According to PBEsol, BaSbO3 [R-3] has an electron effective mass of 0.29 electron masses. At the PET-MAD-S 1.6 (machine-learned potential) level, Sc4InB2S [P-6m2] shows a volume of 18 Å³ per atom. At the r2SCAN+D3(BJ) level, trigonal In₄Sb₂S₃ [P-3m1] shows a lowest optical phonon at the zone centre (negative if imaginary) of 22.77 cm⁻¹. At the PBEsol level, tetragonal CuTaN₂ [I4₁/amd] shows a formation energy of -0.6 eV per atom.